DFT results

GaAs in F-43m, O on As's site at the As core of the 90° Shockley partial, Burgers vector 1/6⟨112⟩, line along ⟨110⟩, glide plane (111), core structure: glide set, with the double-period reconstruction, one defect per 16.0 Å of line by r²SCAN => dNN(O) at the dislocation core, q = -1 1.93 Å, Löwdin atomic charge of O at the dislocation core (defect charge state -1) -0.69 e, distance from the dislocation core center to the most stable site, q = -1 3.8 Å, ΔV/V (Voronoi) of its most favorable site in the clean core (q = -1) -2.0 %
hexagonal silicon carbide in P63mc, No. 186, O_C at the C core of the basal-plane 90° Shockley partial dislocation, 4H polytype, Burgers vector 1/3⟨1-100⟩, line along ⟨11-20⟩, glide plane (0001), core structure: glide set, with the double-period reconstruction, one defect per 12.3 Å of line by r²SCAN => dNN(O) at the dislocation core, q = 0 1.74 Å, Löwdin atomic charge of O at the dislocation core (defect charge state 0) -0.73 e, distance from the dislocation core center to the most stable site, q = 0 0.3 Å, ΔV/V (Voronoi) of its most favorable site in the clean core (q = 0) -4.7 %
hexagonal gallium nitride in P63mc, No. 186, substitutional O on the N site at a pure-edge threading dislocation (b = a), Burgers vector 1/3⟨11-20⟩, line along [0001], glide plane (1-100), core structure: 5/7 ring, one defect per 10.4 Å of line by r²SCAN => dNN(O) at the dislocation core, q = 0 1.85 Å, Löwdin atomic charge of O at the dislocation core (defect charge state 0) -0.70 e, Hirshfeld μ(O), core site, charge state 0 0.01 Bohr magnetons, distance from the dislocation core center to the most stable site, q = 0 1.4 Å, ΔV/V (Voronoi) of its most favorable site in the clean core (q = 0) -3.5 %
cubic copper in Fm-3m, No. 225, oxygen interstitial at an edge dislocation with Burgers vector b = 1/2⟨110⟩, Burgers vector 1/2⟨110⟩, line along ⟨112⟩, glide plane (111), one defect per 8.7 Å of line by GGA-PBEsol => bulk value of the shortest O bond length 1.95 Å, Lowdin charge of O, bulk -1.07 e
cubic tungsten in Im-3m, No. 229, oxygen interstitial at a 71° mixed dislocation with Burgers vector b = 1/2⟨111⟩, Burgers vector 1/2⟨111⟩, line along ⟨111⟩, glide plane (110), one defect per 8.2 Å of line by GGA-PBEsol => bulk value of the shortest O bond length 1.94 Å, Lowdin charge of O, bulk -0.46 e
cubic rhodium in Fm-3m, No. 225, O_i at the 1/2⟨110⟩ 60° dislocation, Burgers vector 1/2⟨110⟩, line along ⟨110⟩, glide plane (111), one defect per 8.0 Å of line by GGA-PBEsol => O nearest-neighbour distance at the dislocation core 1.94 Å, Loewdin partial charge of the oxygen atom at the dislocation core -0.56 e, distance of the lowest-energy site from the dislocation core centre 4.1 Å, percentage excess in Voronoi volume at its preferred site in the pristine core 5.1 %
cubic silicon in Fd-3m, No. 227, interstitial oxygen atom at the Frank partial dislocation bounding an extrinsic stacking fault, Burgers vector 1/3⟨111⟩, line along ⟨110⟩, fault plane (111), core structure: 5/7 ring, with every atom fourfold, one defect per 15.4 Å of line by r²SCAN => dNN(O) at the dislocation core, q = 0 1.65 Å, Löwdin atomic charge of O at the dislocation core (defect charge state 0) -0.79 e, distance from the dislocation core center to the most stable site, q = 0 2.8 Å, ΔV/V (Voronoi) of its most favorable site in the clean core (q = 0) 3.8 %
C in Fd-3m, O on C's site at the 90° Shockley partial, Burgers vector 1/6⟨112⟩, line along ⟨110⟩, glide plane (111), core structure: glide set, with the double-period reconstruction, one defect per 10.1 Å of line by r²SCAN => nearest-neighbor distance of O in bulk, q = 0 1.42 Å, q_Löwdin(O), bulk, defect charge 0 -0.28 e, relaxation volume Ω_rel in the bulk for charge state 0 4.3 Å^3